First-principles data

Compound & Space group & Theory & Result & lab value \\
\hline
Ba$_3$MnO$_9$Pu$_2$ & P321 & r2SCAN+U & electrons per atom (filled shells, Ba 5p) 5.9; band centre from the valence band top (filled shells, Ba 5p) -12.18 eV; electrons per atom (filled shells, Mn 3d) 5.0; band centre from the valence band top (filled shells, Mn 3d) -2.70 eV; electrons per atom (filled shells, Pu 6d) 1.6; band centre from the valence band top (filled shells, Pu 6d) -3.95 eV & - \\
coesite (O$_2$Si) & C2/c & r2SCAN shifted to the HSE06 gap & refractive index at long wavelengths 1.57; electronic permittivity 2.46; refractive index at 589 nm 1.58; birefringence at long wavelengths 0.004; birefringence at 589 nm 0.004; Abbe number 93 & refractive index = 1.599 (coesite, monoclinic, at 589 nm), size of the birefringence = 0.005 (coesite, at 589 nm); O2Si (amorphous): electronic permittivity = 2.13 \\